Calculated properties

Pd3Mg [I4/mmm]; r2SCAN; formation enthalpy -0.5 eV atom⁻¹
Lu3O8 [P-62m]; r2SCAN; formation enthalpy -1.7 eV atom⁻¹
Pb3S2Te [C2/m], C2/m order; PBEsol; formation enthalpy -0.5 eV atom⁻¹
W2CrMn [Fm-3m]; RPA@PBEsol (remark: doubtful: it includes the strain energy of another functional's geometry); formation enthalpy 0.1 eV atom⁻¹